Simulation summary

formula	space group	system	method	result
Mo2RhNi	Pmmm	-	HSE06 hybrid DFT	density of states within about 0.2 eV of the Fermi level 0.497 states/eV per atom; mean Fermi velocity 5.196 10⁵ m/s
Li2ScAlO4	I-42m	-	PET-OMAD-S (machine-learned potential)	shear modulus (Hill average) 45.06 GPa; Young's modulus (Hill average) 116.1 GPa; elastic constant C11 158.0 GPa; elastic constant C12 97.56 GPa; elastic constant C13 70.80 GPa; elastic constant C33 88.74 GPa
Zn2Mg2S3Se	Pm, #6	uniaxial strain ∥ [010]: +0.8%	DFT (PBEsol)	lowest optical phonon at the zone centre (negative if imaginary) 63.10 cm⁻¹; mean electronic relative permittivity 5.258; long-wavelength refractive index (mean over directions) 2.293
InB3P2As2	Amm2, #38	-	r2SCAN meta-GGA	volume 16.2 Å³/atom